Crystal	Space group	Method	Volume [Å³ per atom]
Cd8S2Te5Se	P1, No. 1	Stillinger-Weber (force field)	30.7
FeCu4S4	I-42m	HISS	17.1
Co5Al4Ge	P4/mmm	BEEF-vdW	11.8
LaHfNi2	Amm2, No. 38	PBEsol	18.4
Cs2SeI4	I4/mmm	SevenNet-0 (machine-learned potential)	54.7
LaFe2C2	Fmmm	HSEsol	11.9
La3Cd2Sn2	Immm, No. 71	r2SCAN	31.1
Eu2CdBi2	Cmc21, No. 36	PBEsol	31.1